When a Cr atom occupying a Ga lattice site (Cr_Ga) in hexagonal gallium(III) nitride (charge 0, spin 3/2, about C1 symmetry, nucleus: Ga with 4 N at 1.95 Å, 3.2 Å from the atom with the most spin) is calculated with HSE06, the ⁶⁹Ga nuclear quadrupole coupling eQV_zz/h is -1.71 MHz, the EFG asymmetry (Vxx − Vyy)/Vzz is 0.51, the ∫(ρ↑ − ρ↓) dV over the atom's Voronoi cell is 0.009 electrons, the s-orbital spin population in the atom's PAW sphere is 0.004 electrons, the site-projected net spin of p character (PAW sphere) is 0.005 electrons and the integrated d spin density inside the atomic PAW sphere is 0.001 electrons.